Compound, Space group, Case, experiment, Functional, Remark, Result
La2Co3Ni9P7, "P-6, No. 174", -, -, DFT (PBE), -, total magnetic moment per atom 0.00 μ_B/atom
rhombohedral cesium tribromogermanate, "R3m, No. 160", -, -, GW (G0W0@PBE), -, calculated Eg^dir 2.437 eV
Li2HfMoO6, "R3, No. 146", -, -, hybrid DFT (HSE06), -, calculated band gap 4.54 eV
In2GaN3, Cm, -, -, GFN1-xTB (tight binding), -, "Hill shear modulus 34.75 GPa; VRH-averaged elastic modulus E 91.57 GPa; ν_VRH 0.317; empirically estimated Vickers hardness 5.248 GPa; speed of sound (longitudinal, polycrystalline) 4.644 km/s; transverse sound velocity vt of the polycrystalline aggregate 2.402 km/s"
Mg3ZnSn2O8, "R-3m, No. 166", "+1.6% strain along the [0001] axis, no transverse cell relaxation", -, DFT (PBEsol), -, electron band mass 0.23 m₀
Hf2Cd, I4/mmm, -, -, DFT (PBEsol), -, lowest q = 0 optical phonon frequency ν_opt (minus sign if imaginary) 96.52 cm^-1
B2 potassium bromide, -, at a pressure of 2 GPa, KBr (Fm-3m) at ambient pressure: band gap = 7.4 eV, HSE06@PBE, -, calculated Eg^dir 5.933 eV
Hf4CN3, "R-3m, No. 166", uniaxial strain ∥ [0001]: +3%, -, DFT (PBEsol), -, mean atomic volume 11.7 Å³/atom
Ti2MnOs, "Fm-3m, No. 225", at a pressure of 3 GPa, -, DFT (PBE), -, a 6.063 Å; calculated density 10.16 g cm⁻³; nearest-neighbor distance averaged over all atoms 2.625 Å; distance from manganese to the closest atom in its first coordination shell 2.625 Å; maximum first-shell bond length around manganese 2.625 Å; change in cell volume -1.400 %
Co4Pd, "Cmcm, No. 63", uniaxial strain ∥ [100]: +1.5%, -, SevenNet-l3i5 (machine-learned potential), -, elastic strain energy 0.726 meV per atom; uniaxial stress σ (positive in tension) 1.168 GPa
Hg4S3Te, "P3m1, No. 156", -, -, AM05, doubtful: it includes the strain energy of another functional's geometry, heat of formation -0.13 eV per atom
InAlSb2, "P3m1, No. 156", -, -, DFT (PBEsol), -, calculated density 5.039 g cm⁻³; nearest-neighbor distance averaged over all atoms 2.706 Å; a 4.465 Å; lattice constant c 7.354 Å; average nearest-neighbor distance at the 4-coordinate Sb site 2.744 Å
TaWPt2Te8, P2/m, -, -, DFT (PBEsol), -, mean atomic volume 25.7 Å³/atom
Ta3Nb3Si4, "Amm2, No. 38", biaxially strained by -0.8% in the (001) plane, -, PET-OMat-S (machine-learned potential), -, elastic strain energy 2.155 meV per atom; mean in-plane normal stress in the tension-positive convention -2.727 GPa
PtPdTe4, "P21/c, No. 14", -, -, rev-vdW-DF2, -, mean atomic volume 24.5 Å³/atom
Sr3Ru2S7, "C2/m, No. 12", at a pressure of 1 GPa, -, r2SCAN+rVV10, doubtful, average DOS within approximately ±0.4 eV of the Fermi level 0.492 states/eV per atom
SnGeSiTe6, "Cc, No. 9", -, -, DFT (PBE), -, directional harmonic mean hole mass ⟨1/mh*⟩⁻¹ 0.396 m₀
La2NiSi3, "P-6m2, No. 187", -, -, PET-OMat-S (machine-learned potential), -, mean atomic volume 21.0 Å³/atom
α-cristobalite silicon(IV) oxide, -, -, -, DFT (PBE), -, ΔE (vs. C2221 phase) -0.49 meV per atom
L10 PdZn, P4/mmm, +0.8% uniaxial strain along [001], -, DFT (PBEsol), -, strain averaged over the two transverse directions -0.325 %
NbCrN2, "P4/mmm, No. 123", -, -, revTPSS, -, total magnetic moment per atom 0.57 μ_B/atom
KLiNb2Se6, "R32, No. 155", -, -, DFT (PBEsol), -, heat of formation -0.73 eV per atom
Ge3Si3N8, "P3, No. 143", biaxially strained by +2% in the (11-20) plane, -, DFT (PBEsol), -, directional harmonic mean hole mass ⟨1/mh*⟩⁻¹ 1.486 m₀; mean in-plane normal stress in the tension-positive convention 7.530 GPa
NaLiTaNbO6, "R3, No. 146", biaxially strained by -1% in the (10-10) plane, -, PET-OMAD-S (machine-learned potential), -, elastic strain energy 1.676 meV per atom; mean in-plane normal stress in the tension-positive convention -2.455 GPa